| formula | case | theory | remark | result |
|---|---|---|---|---|
| antipolar orthorhombic (Pbca) HfO2 with Al on 12.5% of the cation sites and F on 6.25% of the anion sites | stress-free, one quasi-random Hf28Al4O60F4 cell | r2SCAN+rVV10 | - | effective CN of Al 4.9; average bond length of Al 1.901 Å; effective CN of Hf 6.8; average bond length of Hf 2.127 Å; effective CN of O 3.3; average bond length of O 2.091 Å |
| the gas-phase dissociative ionization e⁻ + GeMe2F → GeMeF⁺ + CH3 + 2 e⁻ | - | PBE0-D3(BJ)//ωB97X-D3(BJ) | not checked against measurements | reaction threshold energy from thermochemistry at 0 K 10.63 eV |
| the Σ5 (310)[001] symmetric tilt grain boundary in rutile SnO2 | - | GGA-PBEsol | not checked against measurements | grain boundary energy 1.016 J m⁻² |
| polar Pca2₁ ZrO<sub>2</sub> containing Ba on 3.12% of cation sites together with compensating O-site vacancies on 1.56% of O sites | (111) film at +1% biaxial strain, one quasi-random Zr31BaO63 cell, uniform polarization reversal with oxygen crossing the cation planes, through Pbcm | r2SCAN+rVV10 | this method missed its lab check; real films switch at far lower fields | intrinsic switching field from the maximum slope of the energy path, forward 15.1 MV/cm; intrinsic E<sub>c</sub> from the steepest slope of the path (backward) 14.0 MV/cm |
| low-density amorphous InGaZnO<sub>4</sub> (5.53 g/cm³) | O atom (neighbours Ga at 1.81 Å (which has 4 O), Zn at 1.99 Å (4 O), In at 2.06 Å (4 O); 1.8 Å from the defect) at an O vacancy (charge +2; the missing O was bonded to 3 In and 1 Ga; nearest metals Ga at 2.1 Å, In at 2.4 Å, In at 2.4 Å, In at 2.6 Å and In at 3.1 Å), 1 eV broadening, energy scale calibrated to ZnO's measured peak | LAK with a full core hole on r2SCAN geometries | not checked against measurements; a learned potential made the glass | cross section at the 1st of 2 maxima in the O K-edge NEXAFS spectrum 1.08 Mb; absolute height of the 2nd of 2 peaks in the oxygen K-edge absorption spectrum 0.44 Mb |
| gas-phase ion-pair dissociation e⁻ + NClBr<sub>2</sub> → NBr<sub>2</sub>⁺ + Cl⁻ + e⁻ | - | B2GP-PLYP-D3(BJ)//ωB97X-D3(BJ) | not checked against measurements | reaction threshold energy from thermochemistry at 0 K 7.52 eV |
| Si(100)-(2×1) with the dangling bond of every dimer atom saturated by one H | Al atom (in C2H6Al; bonded to 2 C, and to Si of the surface) of reacted AlHMe2 (inserted into a surface Si-Si bond), coverage 0.85 per nm² | HSE06 ΔSCF on r2SCAN+rVV10 geometries | its lab check passed, but had no case like this; its calibration, in a metal, may not carry over; other products may be lower | Al 2p3/2 BE (vs. E<sub>vac</sub> of the adsorbate-free surface, one-point calibration to experiment) 77.56 eV |
| F* on Si-terminated CoSi<sub>2</sub>(111) (* = surface-bound atom) | - | detailed balance with unit sticking on optB88-vdW//rev-vdW-DF2 | the same calculation in rev-vdW-DF2 missed its lab check on binding energies | desorption rate constant at 200 °C, log10(k/s⁻¹) -37.8; desorption rate constant at 300 °C, log10(k/s⁻¹) -28.7; desorption rate constant at 400 °C, log10(k/s⁻¹) -22.3 |
| clean Rh(111) | Cl atom (bonded to Nb) of intact adsorbed NbCl5, coverage 1.01 per nm² | PBEsol ΔSCF on r2SCAN+rVV10 geometries | its lab check passed, but had no case like this; at best metastable, as a reacted form is lower; a charge-transfer final state, so the main line may lie higher | E<sub>B</sub>(Cl 2p3/2) (E<sub>F</sub> = 0, calibrated to one experimental line) 197.57 eV |
| atomic chlorine adsorbed as a layer on Cu(111) | 0.9 nm² cell | rev-vdW-DF2 | - | work function of the adsorbate-covered surface at 8.9 per nm² 5.99 eV; Δq<sub>Bader</sub> per adsorbate (mean, negative for electron gain) at 8.9 nm⁻² -0.45 e; work function of the adsorbate-covered surface at 10.0 per nm² 6.27 eV; Δq<sub>Bader</sub> per adsorbate (mean, negative for electron gain) at 10.0 nm⁻² -0.44 e; work function of the adsorbate-covered surface at 12.2 per nm² 6.92 eV; Δq<sub>Bader</sub> per adsorbate (mean, negative for electron gain) at 12.2 nm⁻² -0.37 e |
| product complex of the gas-phase silylation Ru(MeCp)2 + SiH4 → Ru(MeCp)(SiH3) + MeCpH | singlet; MeCpH: 1-methylcyclopentadiene | PBE0-D3(BJ)//ωB97X-D3(BJ) | not checked against measurements | relative enthalpy ΔH at 298 K (isolated reactants taken as zero) 30.8 kJ mol⁻¹ |
| HfO<sub>2</sub>, tetragonal, S.G. P42/nmc, 3.12% of cation sites occupied by Ti | stress-free, one quasi-random Hf31TiO64 cell | r2SCAN+rVV10 | - | effective CN of Ti 4.1; average bond length of Ti 1.878 Å; effective CN of Hf 6.6; average bond length of Hf 2.136 Å; effective CN of O 3.2; average bond length of O 2.126 Å |
| InMe3 adsorbed on bare bixbyite Y2O3(111) | coverage 0.52 per nm², intact | r2SCAN+rVV10 | - | shortest adsorbate–surface C–Y distance 2.80 Å; shortest adsorbate–surface In–O distance 2.17 Å; largest-magnitude change in In-C bond length on adsorption (signed) 0.082 Å; largest-magnitude change in C-H bond length on adsorption (signed) 0.012 Å |
| aqueous Si(SiH<sub>3</sub>)F<sub>2</sub>-SiH<sub>3</sub> + H2O reaction assisted by HF (Si–Si cleavage in a cluster model of silicon) | 3 further explicit waters, etchant at 1 mol/L, associative path | DLPNO-CCSD(T)/CBS//B3LYP-D4 plus ωB97M-V/SMD solvation | this method missed its lab check | Gibbs free energy barrier at 25 °C (largest rise from the reactants or any preceding minimum) 111.1 kJ mol⁻¹; per-bond log10 TST rate (rate in s⁻¹) for 1 M etchant at T = 25 °C -6.7 |
| insertion reaction InF<sub>3</sub> + SiCl<sub>2</sub> → In(SiCl<sub>2</sub>F)F<sub>2</sub> in the gas phase | - | CCSD(T)//ωB97X-D3(BJ) | - | 298 K reaction enthalpy -278.4 kJ mol⁻¹ |
| hexagonal GaN | B–F complex (B<sub>Ga</sub>–F<sub>N</sub>), charge +2, Cs symmetry, local vibrational mode: the highest of 9 | PBEsol at r2SCAN's lattice | - | harmonic frequency ω 940 cm⁻¹ |
| CH<sub>3</sub>NH adsorbed on Si-terminated IrSi(011) (axes b < a < c) | - | r2SCAN+rVV10//rev-vdW-DF2 | the same calculation in rev-vdW-DF2 missed its lab check | ΔE<sub>f</sub> (vs. CH<sub>4</sub>(g), NH<sub>3</sub>(g), H<sub>2</sub>(g)) -0.11 eV |
| a-In–Ga–Zn–O with cation ratio In:Ga:Zn = 3:1:1 | O atom (bonded to 3 In at 2.06 to 2.15 Å) (the lower in coupling of 2 such), defect-free, quenched sample 1 | r2SCAN with semicore states | such values missed their lab check; a learned potential made the glass | ¹⁷O NMR quadrupolar coupling parameter C_Q -3.01 MHz |
| hydroxylated (-111) surface of monoclinic ZrO<sub>2</sub>, with 4.5 bridging OH groups per nm² | reaction [C2H5O]* + HfCl4 → Cl* + [C2H5O]HfCl3* at a full inhibitor layer of ethanol (bound by EtOH + OH* → C2H5O* + H2O; 4.5 per nm²), 1.33 nm² cell, gas at 10 Pa | transition-state theory on ωB97M-V//r2SCAN+rVV10 | not checked against measurements; from a constrained structure, not a true saddle; in the adsorbed product the ligand only bridges to the surface; other bonds change too; with estimated vibrations | lg(k<sub>rev</sub>/s⁻¹), T = 250 °C -7.4 |
| beta-Si<sub>3</sub>N<sub>4</sub> (0001) surface bearing 6.0 NH<sub>2</sub> and 6.0 NH per nm² | etch step (*N)2(*NH)Si(NH2) + SF4(g) → (*N)2(*NH)SiF + SF3(NH2)(g) (SF4 replacing NH2), 1.50 nm² cell | r2SCAN+rVV10 | not checked against measurements | E<sub>ads</sub> before reaction (negative = bound) -0.67 eV; ΔE (separated reactants → separated products) -1.48 eV; ΔE from separated reactants to adsorbed products, prior to desorption -2.27 eV; desorption energy of the volatile product 0.78 eV |
| pair of neutral Na and Y atoms in vacuum | lowest electronic state found, spin-unrestricted | scalar-relativistic r2SCAN | spin-contaminated, so the true ground state's may differ | 2M_S at R = 1 Å 0.00; 2M_S at R = 1.1 Å 0.00; 2M_S at R = 1.2 Å 0.00; 2M_S at R = 1.3 Å 0.00; 2M_S at R = 3 Å 0.00 |
| Σ43 (335)[1-10] symmetric tilt grain boundary in CsCl-type RuAl | - | r²SCAN | not checked against measurements; may depend on the cell's size | work of separation 4.24 J m⁻² |
| 5-layer stack of WSe2 in AbA BcB AbA BcB CbC stacking | sites lettered from the bottom, anions in capitals | optB86b-vdW | not checked against measurements | site-averaged electrostatic potential difference φ_2 − φ_1 (layers indexed bottom to top) -39.2 mV; site-averaged electrostatic potential difference φ_3 − φ_2 (layers indexed bottom to top) 47.6 mV; site-averaged electrostatic potential difference φ_4 − φ_3 (layers indexed bottom to top) -48.8 mV; site-averaged electrostatic potential difference φ_5 − φ_4 (layers indexed bottom to top) -9.8 mV |
| gas-phase dissociation IrCp(NMe3) → Ir(NMe3) + Cp | - | r2SCAN-D4//ωB97X-D3(BJ) | not checked against measurements | bond dissociation energy (BDE) at 0 K 3.48 eV |
| dissociative electron attachment to gas-phase Sn(O)H yielding SnO⁻ + H | - | ωB97M-V//ωB97X-D3(BJ) | not checked against measurements | reaction threshold energy from thermochemistry at 0 K 0.18 eV |
| the third transition state in the aqueous cleavage of the Si-Si bond of Si(SiH3)(OH)2-SiH3 (a cluster model of silicon) by HF2⁻ | 3 further explicit waters, etchant at 1 mol/L, associative path; at this point: H transfer | B3LYP-D4/C-PCM | - | Si-Si bond distance (bond to the leaving group) 4.182 Å; magnitude of the imaginary wavenumber 866 cm⁻¹ |
| amorphous In-Ga-Zn oxide (In:Ga:Zn = 2:1:1) | O atom (bonded to 1 In, 1 Ga and 1 Zn; 2.45 Å from the defect) at an O vacancy holding two H (charge 0; as two H on metals; the missing O was bonded to 1 In, 1 Ga and 2 Zn; nearest metals In at 1.9 Å, Ga at 2.0 Å, Zn at 2.1 Å, Zn at 2.2 Å and Zn at 3.6 Å) | LAK on r2SCAN geometries | such values missed their lab check; a learned potential made the glass | ¹⁷O NMR quadrupolar coupling parameter C_Q 3.60 MHz |
| bare Ru(0001) | reaction Ta(NMe2)5 → C10H29N5Ta* + H* (by C-H scission; Ta(NMe2)5 = pentakis(dimethylamido)tantalum) at a full inhibitor layer of (dimethylamino)trimethylsilane (bound by SiMe3(NMe2) → SiC5H14N* + ½ H2; 1.9 per nm²), 1.57 nm² cell | optB88-vdW//r2SCAN+rVV10 | not checked against measurements; an unconfirmed saddle; the inhibitors move aside, over an unknown barrier | ΔE<sub>TS</sub> (vs. separated reactants) 0.03 eV; activation barrier relative to the adsorbed state 0.85 eV; change in transition-state energy on inhibition, inhibited minus uninhibited, most favourable site on each surface 1.34 eV |
| α-PdCl<sub>2</sub>(110) surface | reaction Pd* + PMe3(g) → Pd(PMe3)* at a top Pd atom (originally bonded to 4 Cl), 1.55 nm² cell | RPBE//r2SCAN+rVV10 | not checked against measurements | reaction energy of the ligand's uptake -0.79 eV |
| free-standing HfO<sub>2</sub> slab (parent phase: polar orthorhombic Pca21, orientation: (111), cation layers: 3) | polar axis c, with 1 × (OH⁻ added on the positive face and H⁺ added on the negative face) per 45 Å² cell | r2SCAN+rVV10 | not checked against measurements | cation interlayer distance d_1,2, counted from the positive polar face 2.954 Å; cation interlayer distance d_2,3, counted from the positive polar face 2.922 Å |
| gas-phase dissociation GeCl3(OMe)⁻ → GeCl3 + OCH3⁻ | - | ωB97M-V//ωB97X-D3(BJ) | not checked against measurements | 0 K dissociation energy 3.74 eV |
| I in place of one Al atom in the top plane of the Al/Ir-terminated IrAl(110) surface | I relaxes off the site | r2SCAN+rVV10 on rescaled rev-vdW-DF2 geometries | the same calculation in rev-vdW-DF2 missed its lab check on pure metals | E<sub>sub</sub> (I from HI(g) − ½H<sub>2</sub>(g), Al to Al(s)) 1.17 eV; E<sub>segr</sub> from a like site at 4.4 Å depth to this site (negative if exothermic) -7.07 eV |